Task: estimate the SevenNet-0 (machine-learned potential) result for MgZn3S2Se2 (Amm2).
Answer: formation energy from the elements -0.9 eV/atom

Q: What does PBE give for Sb<sub>2</sub>TaMoO<sub>8</sub> (No. 82)?
A: The formation energy from the elements is -1.8 eV/atom.

Q: What does PBEsol give for Rb<sub>2</sub>ZrWCl<sub>6</sub> (No. 164)?
A: The formation energy from the elements is -1.4 eV/atom.

Q: What does PET-OMat-S (machine-learned potential) give for CdMg<sub>3</sub>SeTe<sub>3</sub> (No. 123)?
A: The formation energy from the elements is -0.7 eV/atom.